Simulation summary

[G0W0 from r²SCAN] cubic K₂Ge₂O₃ [I2₁3]: calculated difference between the direct and fundamental G0W0 band gaps without excitonic effects = 0.05 eV
[G0W0 from r²SCAN] monoclinic InAsO₄ [P2/c]: calculated difference between the direct and fundamental G0W0 band gaps without excitonic effects = 0.10 eV
[G0W0 from r²SCAN] tetragonal LaTaO₂F₄ [I4/m]: calculated difference between the direct and fundamental G0W0 band gaps without excitonic effects = 0.32 eV
[G0W0 from r²SCAN] K2SrBr3Cl [C2]: calculated difference between the direct and fundamental G0W0 band gaps without excitonic effects = 0.08 eV